Calculated properties

Q: What does DFT (r2SCAN) give for the Nb_{Hf}–V_{Hf} complex in baddeleyite-type hafnium dioxide (defect charge of -3)?
A: The O Bader charge (one atom, 4.0 Å from the defect center) is -1.29 e, the Hf Bader charge (one atom, 4.3 Å from the defect center) is 2.62 e and the Hf Bader charge (one atom, 4.5 Å from the defect center) is 2.65 e.